barium strontium oxide (BaSr4O5) (C2/m) / r2SCANh / optical permittivity ε_opt 3.47 / lowest Γ-point optical vibrational wavenumber 79 1/cm / ω_max(Γ) with LO–TO splitting 473 1/cm